Simulation summary

We ran r²SCAN on tetragonal NiMgSc (No. 107) and found that its DOS at the Fermi level is 0.56 per eV per atom.
When monoclinic Sn2Pt2TiZr (No. 6) is calculated with r²SCAN, the mean atoms-in-molecules (AIM) basin volume for Zr is 14.6 Å^3, the mean atoms-in-molecules (AIM) basin volume for Ti is 11.3 Å^3, the mean atoms-in-molecules (AIM) basin volume for Pt is 26.9 Å^3 and the mean atoms-in-molecules (AIM) basin volume for Sn is 22.3 Å^3.
When C26H36N2O6P2 (P-1) is calculated with r²SCAN+rVV10, the oxygen 2p occupation number per atom is 4.7, the oxygen 2p band centre (filled states only, valence band top at zero) is -3.58 eV, the nitrogen 2p occupation number per atom is 3.8 and the nitrogen 2p band centre (filled states only, valence band top at zero) is -4.38 eV.
We ran r²SCAN+U on monoclinic MoHfSr2O6 (No. 14) and found that its K0 is 171 GPa.